Computed values

At the r2SCAN level, interstitial Ir diffusion in Ta [Im-3m] shows a q_Bader(Ir) at the transition state of -1.93 e, a transition-state iridium magnetic moment of 0 μB, a defect relaxation volume in the saddle-point configuration of 24.5 Å^3 and a nearest iridium-tantalum distance at the transition state of 2.35 Å.

At the r2SCAN level, an extra Ir atom in amorphous ZrO2 (charge +1, mean over cells) (remark: a learned potential made the glass; a saddle is unconfirmed) shows a Bader charge of Ir at the transition state of migration of 0.47 e, a total magnetisation at the diffusion saddle point of 0.0 μB, a d_min(Ir–X), X = any atom, migration saddle point of 2.03 Å and a saddle-point strain energy of the amorphous network during migration of 2.68 eV.

At the r2SCAN level, amorphous TiSi2O6 with one added Ir atom (charge state +2, averaged over the lowest-energy site in each cell) (remark: a learned potential made the glass) shows a Bader effective charge of Ir, positive for electron loss of 1.04 e and a total magnetization of 1 μB.

According to r2SCAN, Ir diffusing by the vacancy mechanism in AlSc [Pm-3m] (occupying the Al lattice site, associated with a missing Al atom) has a q_Bader(Ir) at the transition state of -2.80 e, a transition-state iridium magnetic moment of 0 μB, a defect relaxation volume in the saddle-point configuration of 2.6 Å^3, a nearest iridium-scandium distance at the transition state of 2.78 Å and a nearest iridium-aluminum distance at the transition state of 3.16 Å.

At the r2SCAN level, amorphous Y2Si2O7 with one added Ir atom (charge state q = +1, arithmetic mean over cells) (remark: a learned potential made the glass) shows a Bader charge of Ir at the start of migration of 0.45 e, a M_tot (initial state of migration) of 0.0 μB, a shortest interatomic distance to Ir in the initial state of migration of 2.03 Å and a strain energy of the amorphous host at the initial state of the hop of 1.16 eV.

According to r2SCAN, interstitial Ir diffusion in Mo2C [Pbcn] (a < c < b) has a QTAIM charge of Ir in the ground-state configuration of -0.75 e, a μ(Ir) in the lowest-energy state of 0 μB, a relaxation volume Ω_rel of the lowest-energy state of 17.6 Å^3, a closest Ir-C contact in the lowest-energy structure of 2.26 Å and a closest Ir-Mo contact in the lowest-energy structure of 2.29 Å.

According to r2SCAN, interstitial Ir diffusion in Pd2Si [P-62m] has a QTAIM charge of Ir in the ground-state configuration of -1.47 e, a μ(Ir) in the lowest-energy state of 0 μB, a relaxation volume Ω_rel of the lowest-energy state of 18.3 Å^3, a closest Ir-Si contact in the lowest-energy structure of 2.32 Å and a closest Ir-Pd contact in the lowest-energy structure of 2.75 Å.

At the r2SCAN on r2SCAN+rVV10 geometries level, a surface Ir atom (bonded to 9 Ir, and to Ta of the adsorbate; 0.1 Å above the adsorbate-free surface's top heavy atom) beside intact adsorbed TaF5 on bare Ir(111) (coverage 0.98 per nm²) shows a ground-state QTAIM charge of Ir of -0.42 e and a Bader charge of Ir with the core hole (hole charge included) of -0.54 e.

At the r2SCAN level, Ir diffusing by the vacancy mechanism in Mo3Si [Pm-3n] (occupying the Mo lattice site, associated with a missing Mo atom) shows a QTAIM charge of Ir in the ground-state configuration of -1.04 e, a μ(Ir) in the lowest-energy state of 0 μB, a relaxation volume Ω_rel of the lowest-energy state of -7.7 Å^3, a closest Ir-Si contact in the lowest-energy structure of 2.54 Å and a closest Ir-Mo contact in the lowest-energy structure of 2.61 Å.